DFT results

- C8H16Br4S4Sn (space group Cmcm): r²SCAN+rVV10 average volume per atom 12.8 Å³/atom
- K2LiO4V (space group C2/m, no. 12): GW (G0W0@r²SCAN) calculated lowest direct bandgap 7.07 eV, QP weight at the VBM 0.76, QP renormalization factor Z_CBM 0.77
- Mg5Sn2 (space group Cmcm, no. 63): DFT (r2SCAN) plasma frequency 4.26 eV, root mean square (RMS) electron velocity on the Fermi surface 6.90 ×10⁵ m/s, product of electrical resistivity ρ and carrier mean free path λ 19.8 ×10⁻¹⁶ Ω m², minimum unscreened plasma frequency 2.56 eV, maximum Drude plasma frequency 5.00 eV, ρλ product along the best axis 14.9 ×10⁻¹⁶ Ω m²
- rhenium dinitride (space group P2_1/c, no. 14): DFT (r2SCAN) imaginary part of the interband dielectric function at 0.5 eV 0.36, imaginary part of the interband dielectric function at 0.75 eV 1.6, imaginary part of the interband dielectric function at 1 eV 4.9, imaginary part of the interband dielectric function at 1.25 eV 6.1, imaginary part of the interband dielectric function at 1.5 eV 7.9, imaginary part of the interband dielectric function at 2 eV 12
- strontium magnesium fluoride (space group Cmc2_1, no. 36): r²SCAN shifted to the HSE06 gap refractive index at 589 nm for light polarized along a 1.44, refractive index along the b axis at 589 nm 1.43, nc(589 nm) 1.44
- AgS3SeSn2 (space group R-3m, no. 166): r²SCAN+rVV10 density of states at the Fermi level 0.43 per eV per atom
- HfTi2 (space group P-62m): DFT (r2SCAN) E_form 0.04 eV atom⁻¹
- Sr2CeNpAs4 (space group P2/m): r²SCAN+rVV10 density of states effective mass for electrons 16 m_0, effective density of states at the conduction band edge at 300 K 1.6e+21 cm⁻³, separation between the lowest conduction band and the next one of the same spin 0.00 eV, hole effective mass 1.1 m_0, effective hole mass for density of states calculations 1.0 m_0, effective valence band density of states (300 K) 2.7e+19 cm⁻³
- Bi2Rb4Zn (space group R-3m, no. 166): r²SCAN+rVV10 calculated band gap 0.74 eV
- Al2CeO6Yb (space group Imm2, no. 44): r²SCAN+U total magnetic moment per atom 0.00 μB per atom
- Tl4InSbCl12 (space group P4/mmm): hybrid DFT (HSE06) calculated band gap 2.34 eV
- Fe6ZnGe (space group P-6m2): DFT (r2SCAN) Fe 3d electron count per atom (filled states) 6.8, EF-referenced center of mass of the occupied Fe 3d partial DOS -2.57 eV, Zn 3d electron count per atom (filled states) 9.9, EF-referenced center of mass of the occupied Zn 3d partial DOS -7.48 eV, Ge 4s electron count per atom (filled states) 1.5, EF-referenced center of mass of the occupied Ge 4s partial DOS -9.82 eV
- Co5Ni7 (space group Cmmm, no. 65): DFT (r2SCAN) Co-3d N(EF) per eV per Co atom 0.76, Ni-3d N(EF) per eV per Ni atom 0.67
- C24H34N4O6 (space group P-1, no. 2): r²SCAN+rVV10 C 2p electron count per atom (filled states) 2.7, centre of gravity of the occupied C 2p states with respect to the top of the valence band -4.85 eV, H 1s electron count per atom (filled states) 0.7, centre of gravity of the occupied H 1s states with respect to the top of the valence band -5.29 eV, O 2p electron count per atom (filled states) 4.6, centre of gravity of the occupied O 2p states with respect to the top of the valence band -3.60 eV
- CrIr (space group Pnma, no. 62): DFT (r2SCAN) electronic density of states N(EF) with SO coupling 0.82 per eV per atom, cohesive energy per atom with spin-orbit coupling (SOC) 5.11 eV atom⁻¹
- B2BeC2 (space group Pmmn, no. 59): DFT (r2SCAN) hole effective mass along a 0.46 m_0, hole effective mass along c 0.52 m_0, hole mass along the b-axis 44 m_0
- FeNNi2Pt (space group P4/mmm, no. 123): DFT (r2SCAN) average Bader volume per Fe atom 9.0 Å3, average Bader volume per Ni atom 9.5 Å3, average Bader volume per Pt atom 19.2 Å3, average Bader volume per N atom 8.0 Å3
- La2RhZn16 (space group R3m, no. 160): DFT (r2SCAN) lightness (L*) 84, CIE 1976 a* coordinate -1, CIE 1976 b* coordinate 2, C*ab 2
- FeGe2LaMn (space group I-4m2, no. 119): DFT (r2SCAN) resistivity–mean free path product along the worst axis 124 ×10⁻¹⁶ Ω m²
- Sr3CaRh8 (space group R3m): DFT (r2SCAN) Rh 4d electron count per atom (filled states) 8.5, EF-referenced center of mass of the occupied Rh 4d partial DOS -2.04 eV
- Rh4Y3 (space group R-3, no. 148): DFT (r2SCAN) lightness (L*) 76, CIE 1976 a* coordinate 1, CIE 1976 b* coordinate 6, C*ab 6
- Ag4CaPd (space group F-43m, no. 216): DFT (r2SCAN) imaginary part of the interband dielectric function at 0.5 eV 3.6, imaginary part of the interband dielectric function at 0.75 eV 59, imaginary part of the interband dielectric function at 1 eV 75, imaginary part of the interband dielectric function at 1.25 eV 24, imaginary part of the interband dielectric function at 1.5 eV 13, imaginary part of the interband dielectric function at 2 eV 9.2
- Rb2Te2 (space group Pbam, no. 55): r²SCAN+rVV10 E_form -1.03 eV atom⁻¹
- C12H18CdN2O6 (space group C2/c, no. 15): DFT (r2SCAN) r2SCAN gap without SOC 3.03 eV